Calculated properties

orthorhombic Re3Ge7 (space group Cmcm) (structure optimized with r2SCAN, axes chosen so that c > b > a) was studied in DFT (PBEsol), where its ballistic conductance per unit area across the (001) plane equals 0.0887 ×10¹⁵ S/m², its ballistic conductance per unit area across the (100) plane equals 0.162 ×10¹⁵ S/m², its ballistic conductance per unit area across the (010) plane equals 0.0929 ×10¹⁵ S/m², its ballistic conductance per unit area across the (110) plane equals 0.153 ×10¹⁵ S/m², its ballistic conductance per unit area across the (101) plane equals 0.161 ×10¹⁵ S/m² and its ballistic conductance per unit area across the (011) plane equals 0.0919 ×10¹⁵ S/m². A Si atom (bonded to 1 O at 1.72 Å and 3 Si at 2.31 to 2.53 Å; 0.4 Å into the Si from the Si/SiO2 interface at the channel's upper face) in a stack of HfO2/nitrided SiO2 on Si(001) was studied in HSE06 hybrid DFT (remark: one small model of the interface), where its IAO partial charge on Si in the ground state equals 0.57 e.